First-principles data

Hf5VRu4 (space group P4/mmm); r²SCAN (remark: not the ground state; doubtful); lattice constant a: 3.222 Å; length of lattice vector c: 16.39 Å; mass per unit volume: 13.16 g cm⁻³; average distance from each atom to its closest neighbor: 2.796 Å; minimum distance between any two atoms: 2.780 Å
Ba₃RuFe₂O₉ (space group P-3m1); r²SCAN; lattice constant a: 5.640 Å; length of lattice vector c: 6.923 Å
Pt8PdCu2 (space group C2/m); r²SCAN; lattice constant a: 13.98 Å; b-axis length: 3.881 Å; length of lattice vector c: 6.139 Å; mass per unit volume: 18.52 g cm⁻³; average distance from each atom to its closest neighbor: 2.682 Å; β angle of the conventional unit cell: 105.0 °
La2Rh4GaSn3 (space group C222), As substituting for Sn (4-fold site), 1 in 9; r²SCAN; lattice constant a: 6.333 Å; b-axis length: 6.323 Å; length of lattice vector c: 10.43 Å; mean distance between the dopant and its 4 nearest neighbours: 2.420 Å; per-atom volume change ΔV/V0: -1.331 %
SrMgAgSn₂ (space group I-4m2); r²SCAN; lattice constant a: 4.643 Å; length of lattice vector c: 12.31 Å; mass per unit volume: 5.723 g cm⁻³; average distance from each atom to its closest neighbor: 2.988 Å; minimum distance between any two atoms: 2.828 Å
half-Heusler LuPtSb, Pb(Sb) center, 1 of 8 replaced; r²SCAN; lattice constant a: 6.508 Å; mean distance between the dopant and its 4 nearest neighbours: 2.856 Å; per-atom volume change ΔV/V0: 0.751 %
LiTaCoGa (space group F-43m), Mo(Ta) center, 1 of 8 replaced; r²SCAN; lattice constant a: 5.866 Å; mean distance between the dopant and its 8 nearest neighbours: 2.517 Å; per-atom volume change ΔV/V0: -0.227 %
Sr₂RuCo₃Ge₄ (space group C222), Al(Ge) center (next to 4 Co), 1 of 12 replaced; r²SCAN; lattice constant a: 5.774 Å; b-axis length: 5.776 Å; length of lattice vector c: 10.77 Å; mean distance between the dopant and its 4 nearest neighbours: 2.362 Å; per-atom volume change ΔV/V0: 0.284 %
RbScGeBr6 (space group P312); r²SCAN; lattice constant a: 7.079 Å; length of lattice vector c: 7.601 Å
alpha-CoC₄N₆, Se(N) center (next to 1 C), 1 of 24 replaced; r²SCAN; lattice constant a: 6.831 Å; b-axis length: 6.822 Å; length of lattice vector c: 7.142 Å; average nearest-neighbor distance at the doped site: 1.697 Å; per-atom volume change ΔV/V0: 3.174 %
Ba3SrTa2O9 (space group P63/m), Se substituting for O (5-fold site), 1 in 18; HSE; lattice constant a: 6.221 Å; length of lattice vector c: 15.26 Å; mean distance between the dopant and its 2 nearest neighbours: 2.803 Å; per-atom volume change ΔV/V0: 3.240 %
Ge₄S₂SeTe (space group P2₁/m); GGA-PBEsol; lattice constant a: 7.866 Å; b-axis length: 3.920 Å; length of lattice vector c: 11.20 Å; mass per unit volume: 5.399 g cm⁻³; average distance from each atom to its closest neighbor: 2.636 Å; β angle of the conventional unit cell: 91.65 °
Ca3SiO (space group Pm-3m); r²SCAN; lattice constant a: 4.707 Å; mass per unit volume: 2.616 g cm⁻³; average distance from each atom to its closest neighbor: 2.549 Å; mean separation ⟨d⟩ between silicon and its 12 closest neighbors: 3.329 Å
Al₂Cu (space group P2₁/m); r²SCAN; lattice constant a: 4.598 Å; b-axis length: 2.782 Å; length of lattice vector c: 6.655 Å; mass per unit volume: 4.585 g cm⁻³; average distance from each atom to its closest neighbor: 2.595 Å; β angle of the conventional unit cell: 90.50 °; vs experimental value: Al2Cu (θ, tetragonal, I4/mcm): density = 4.34 g/cm³
Zn₂SiGeP₄ (space group Pm); r²SCAN; lattice constant a: 6.589 Å; b-axis length: 3.808 Å; length of lattice vector c: 6.619 Å; mass per unit volume: 3.771 g cm⁻³; average distance from each atom to its closest neighbor: 2.265 Å; mean separation ⟨d⟩ between silicon and its 4 closest neighbors: 2.316 Å
Y₃Rh₉Sn₃Si₂ (space group P-62m), Sc(Y) center, 1 of 6 replaced; r²SCAN; lattice constant a: 9.721 Å; length of lattice vector c: 3.481 Å; mean distance between the dopant and its 17 nearest neighbours: 3.141 Å; per-atom volume change ΔV/V0: -0.847 %